{"compound": "ilmenite AgBiO3", "system": "+3.6% uniaxial strain along [0001]", "method": "LDA", "density of states N(E) averaged over approximately EF ± 0.2 eV [states/eV per atom]": 0.634}
{"compound": "tetragonal Pb2NbRuO6", "space_group": "#123", "system": "-1.5% biaxial strain in the (001) plane", "method": "PBE", "density of states N(E) averaged over approximately EF ± 0.2 eV [states/eV per atom]": 0.261, "spin polarisation near the Fermi level [%]": -47.04, "largest local magnetic moment (spin contribution) [μB]": 0.834, "energy relative to the unstrained structure [meV per atom]": 7.471, "⟨σ∥⟩ (tension positive) [GPa]": -5.890}
{"compound": "WVTe4", "system": "freestanding sheet", "method": "PBEsol", "density of states N(E) averaged over approximately EF ± 0.2 eV [states/eV per atom]": 0.393}
{"compound": "β-tin Si", "space_group": "I41/amd", "system": "+1.5% uniaxial strain along [110]", "method": "PBEsol", "density of states N(E) averaged over approximately EF ± 0.2 eV [states/eV per atom]": 0.357, "average Fermi velocity [10⁵ m/s]": 12.73, "energy relative to the unstrained structure [meV per atom]": 1.691, "uniaxial tensile stress (negative in compression) [GPa]": 2.470}
{"compound": "rhombohedral Sb", "space_group": "#166", "system": "-1% biaxial strain in the (0001) plane", "method": "PBEsol", "remark": "doubtful", "density of states N(E) averaged over approximately EF ± 0.2 eV [states/eV per atom]": 0.113}
{"compound": "rhombohedral Zr2CN", "space_group": "#166", "system": "+0.75% biaxial strain in the (0001) plane", "method": "r2SCAN", "density of states N(E) averaged over approximately EF ± 0.2 eV [states/eV per atom]": 0.238, "average Fermi velocity [10⁵ m/s]": 8.593}
{"compound": "hexagonal Pd2AuNiGe2", "space_group": "#187", "method": "optB86b-vdW", "density of states N(E) averaged over approximately EF ± 0.2 eV [states/eV per atom]": 0.531}
{"compound": "orthorhombic Mg3B5C", "space_group": "#38", "system": "+2.4% biaxial strain in the (010) plane, other dimensions held", "method": "AM05", "density of states N(E) averaged over approximately EF ± 0.2 eV [states/eV per atom]": 0.163}